Simulation summary

DFT (r2SCAN) predicts that orthorhombic K<sub>2</sub>AgF<sub>3</sub> in Immm, no. 71 has a VB1–VB2 splitting of 0.01 eV.
DFT (r2SCAN) predicts that rhombohedral Ta<sub>3</sub>Fe<sub>4</sub>Ga in R-3m, no. 166 has a maximum sphere-projected spin moment of 1.62 μB.